Calculated properties

Compound  System  Theory  Remark  Result
bare Si(100), with buckled dimers (p(2×2))  I atom (bonded to Si of the surface) of reacted HI (split into I (on Si) and H (on Si)), coverage 0.85 per nm²  r2SCAN ΔSCF on r2SCAN+rVV10 geometries  not checked against measurements; other products may be lower  I 3d5/2 XPS chemical shift referenced to the I atom bonded to H in the free HI molecule -3.00 eV; initial-state contribution to the I 3d5/2 core-level shift relative to I bonded to H in gas-phase HI -0.19 eV; final-state contribution to the I 3d5/2 core-level shift relative to I bonded to H in gas-phase HI -2.81 eV
Ru(0001) slab with an ordered (2×2) overlayer of O adatoms in threefold hcp positions (¼ monolayer)  I atom (bonded to Ti, and to Ru of the surface) of intact adsorbed TiI4, coverage 0.99 per nm²  RPBE ΔSCF on r2SCAN+rVV10 geometries  not checked against measurements; partly dissociated, with a bond stretched by over 18%; at best metastable, as a reacted form is lower; a bond of the surface opens  core-level I 3d5/2 binding-energy shift (relative to I bonded to Ti in gaseous titanium tetraiodide, after adding the adsorbate-free surface's work function) -1.64 eV
β-Si<sub>3</sub>N<sub>4</sub>(0001) surface with 6.0 NH<sub>2</sub> and 6.0 NH groups per nm²  I atom (in H2ISi; bonded to Si) of the adsorbed product of the step N-H* + SiH2I2 → N-SiH2I* + HI, coverage 0.67 per nm²  PBEsol ΔSCF on r2SCAN+rVV10 geometries  not checked against measurements; the product may have lower forms  I 3d5/2 XPS chemical shift referenced to the I atom bonded to Si in the free SiH<sub>2</sub>I<sub>2</sub> molecule -2.18 eV
amorphous SiO2 with 4.1 OH per nm²  I atom (bonded to Hf; I-Hf 2.69 Å; one of 2 alike) of intact adsorbed HfI4, coverage 0.69 per nm²  HSE06 ΔSCF on r2SCAN+rVV10 geometries  not checked against measurements; one small patch, and a learned potential made the glass; the surface is metastable, as it has a lower form  I 3d5/2 XPS chemical shift referenced to the I atom bonded to Hf in the free HfI<sub>4</sub> molecule -1.59 eV
pristine (0001) facet of α-phase Al<sub>2</sub>O<sub>3</sub>  I atom (bonded to Si, and to Al of the surface) of intact adsorbed SiH2I2, coverage 0.73 per nm²  PBEsol ΔSCF on r2SCAN+rVV10 geometries  not checked against measurements; at best metastable, as a reacted form is lower  I 3d5/2 XPS chemical shift referenced to the I atom bonded to Si in the free SiH<sub>2</sub>I<sub>2</sub> molecule -1.08 eV